Simulation summary

| crystal | space group | method | height of the branch point above the valence-band top [eV] |
|---|---|---|---|
| zinc-blende CdS | F-43m | an estimate of the branch point (r2SCAN) | 1.51 |